| compound | symmetry | theory | remark | enthalpy of formation [eV/atom] | experimental value |
|---|---|---|---|---|---|
| Hf2NP | R-3m | PET-OMat-S (machine-learned potential) | - | -1.40 | - |
| SiC | P-6m2 | SCAN | doubtful: it includes the strain energy of another functional's geometry | -0.14 | SiC (3C, F-43m): formation enthalpy = -66.9 kJ/mol, or -0.347 eV/atom (300 K) |
| Bi2As4SeTe8 | Cm | LDA | doubtful: it includes the strain energy of another functional's geometry | -0.07 | - |
| Al4NPAs2 | Cm | PET-OMat-S (machine-learned potential) | - | -0.57 | - |
| Ca3MnSi2O8 | C2/c | PBE+U | - | -3.23 | - |
| CrS2 | I-42d | rev-vdW-DF2 | - | -0.45 | - |
| NbTi3Si2Ge2 | Pmmm | PBEsol | - | -0.50 | - |
| PdPtGe2 | P4mm | PBEsol | - | -0.45 | - |
| CaF2 | P4_2/mnm | SCAN | doubtful: it includes the strain energy of another functional's geometry | -4.14 | CaF2 (fluorite, Fm-3m): formation enthalpy = -1228 kJ/mol (298.15 K) |
| Pt5RuGe2Si | Pm | PBEsol | doubtful: it includes the strain energy of another functional's geometry | -0.38 | - |
| PtP2 | C2/c | PBEsol | - | -0.62 | - |
| Mo3SnSe8 | P-6m2 | LDA | doubtful: it includes the strain energy of another functional's geometry | -0.48 | - |
| HfTiSi2 | Pmmm | MACE-MPA-0 (machine-learned potential) | - | -0.47 | - |
| InGa3As2Sb2 | Amm2 | r2SCAN | - | -0.28 | - |
| Zr2CO | P4/mmm | PBEsol | - | -1.84 | - |
| CoCu | Pmm2 | LAK | doubtful: it includes the strain energy of another functional's geometry | 0.19 | - |
| ice XI (H2O) | - | rev-vdW-DF2 | - | -1.06 | H2O (ice, P63/mmc): formation enthalpy = -70.4 kcal/mol (273 K, at 0 C, from gaseous H2 and O2) |
| Ba2SrTi3O9 | P4/mmm | PBEsol | - | -3.23 | - |
| cubic perovskite LiBaF3 | - | PET-MAD-S 1.6 (machine-learned potential) | - | -3.84 | - |
| Cs2LiSbBr6 | P4/mmm | LDA | - | -1.55 | - |
| InAlO3 | Cm | PBE | - | -2.14 | - |
| Au4Ga7Al | Amm2 | PET-OMat-S (machine-learned potential) | - | -0.27 | - |
| K2TaNbS6 | P4/mmm | PBEsol | doubtful: it includes the strain energy of another functional's geometry | -1.03 | - |
| Fe2CrO4 | Imma | vdW-DF-cx | - | -1.64 | - |